crystal & symmetry & theory & width of hyperbolic range [eV] & mean interband ε2 from 800 to 2500 nm \\
\hline
Sr2Mg6Zn & #12 & r2SCAN & 0.00 & 50 \\
LaNiIn4 & #63 & r2SCAN & 0.00 & 45 \\
TaMo3 & #65 & r2SCAN & 0.00 & 30 \\
Ba2Au6SnSi & R-3m & r2SCAN & 0.00 & 38 \\
MnCu4Al & #65 & r2SCAN & 0.00 & 18 \\
MgSnN & #12 & r2SCAN+rVV10 & 1.36 & 15 \\
BaPdCuGe2 & #119 & r2SCAN & 0.00 & 14 \\
LaGa4 & #74 & r2SCAN & 0.00 & 67 \\
Ca2Au4Al3Sn & #115 & r2SCAN & 0.00 & 42 \\
ScPd2Zn10 & Fmmm & r2SCAN & 0.00 & 53 \\
CaScB12 & #123 & r2SCAN & 0.46 & 3.7 \\
HfNi7As2 & I4/mmm & r2SCAN & 0.00 & 34 \\
ZrWMo14 & #65 & r2SCAN & 0.00 & 31 \\
Sr2AuZn7 & #115 & r2SCAN & 0.00 & 38 \\
PtCuAu & Cmcm & r2SCAN & 0.00 & 29 \\
NiZnGe & #139 & r2SCAN & 0.00 & 23 \\